Mg-Zr compound Mg$_5$Zr$_3$ in No. 139 by DFT (PBEsol) -> density of states within about 0.2 eV of the Fermi level 1.067 states/eV per atom
Sr-Zn-Ga compound Sr$_2$ZnGa$_3$ in No. 8 by vdW-DF-cx -> density of states within about 0.2 eV of the Fermi level 0.357 states/eV per atom